{"compound": "α-cristobalite SiO2(101) surface with 4.9 single silanol groups per nm²", "system": "surface O atom (bonded to Si, and to Mo of the adsorbate; 0.4 Å below the adsorbate-free surface's top heavy atom) beside the adsorbed product of the step O-Mo(NtBu)2(NMe2)* + O → O-Mo(NtBu)2(NMeCH2)* + OH (earlier: Mo(NtBu)2(NMe2)2 binds at O-H and loses NMe2 as HNMe2), 0.61 nm⁻² coverage", "method": "r2SCAN+rVV10", "remark": "the product may have lower forms", "r(O-Si) [Å]": 1.59, "surface–adsorbate O–Mo bond length [Å]": 1.95}